{"formula": "Cs₂Hf₇O₁₅", "sg": "C2/m, no. 12", "xc": "HSE06", "computed band gap [eV]": 4.7}
{"formula": "CaPm₃₀N₃₀S", "sg": "R-3, no. 148", "xc": "r2SCAN", "remark": "4f levels left out", "computed band gap [eV]": 0.4}